First-principles data

PBEsol gives Ti₂W (Cmmm, no. 65) a calculated bandgap of 0.00 eV.

PBE+rVV10L predicts that zinc metasilicate (ZnSiO₃) (R3̄, no. 148) (at the lattice parameters of ZnGeO₃) has a calculated bandgap of 2.49 eV.

HSE06@PBE predicts that InGaAlAs₃ (Imm2, no. 44) has a calculated bandgap of 1.21 eV.

PBE+D4 predicts that NaLi₂F₃ (P3̄m1, no. 164) has a calculated bandgap of 7.50 eV.